We ran TM on CmCdO2 in P4/mmm (remark: doubtful) and found that its DOS within ~0.4 eV of E_F is 0.531 states/eV per atom and its spin polarization P close to the Fermi level is -50.02 %. We ran DFT-r2SCAN on Ir4Cu in I4/m and found that its DOS within ~0.4 eV of E_F is 0.886 states/eV per atom.